* bare Ir(111), F atom (in F4W; bonded to W; one of 4 alike) of the adsorbed product of the step WF5* → WF4* + F* (earlier: WF6 dissociates at its bond to F), coverage 0.98 per nm²: r²SCAN on r²SCAN+rVV10 geometries (remark: the product may have lower forms) net Bader charge of the fluorine atom in the ground state -0.61 e, F Bader charge (core-hole state, incl. hole charge) 0.02 e, Bader electron gain ΔN of the adsorbate in response to core ionization (overestimates the transferred charge) 0.70, max–min spread in initial-state F 1s chemical shifts among like atoms 0.11 eV